Calculations on an aluminum atom occupying a hafnium lattice site (AlHf) in baddeleyite-type HfO2 (total magnetic moment 1 μB for q = 0 and 0 μB for q = -1) with DFT-r2SCAN (remark: the same atoms are lower as another defect; the host also self-traps holes; from an extrapolated curve; such barriers missed their lab check, and real ones can be far lower) yield a ΔE_b for hole capture, q = -1 (classical, from potential energy curves along the configuration coordinate) of 0.10 eV and a Marcus hole-capture barrier, q = -1 of 0.12 eV.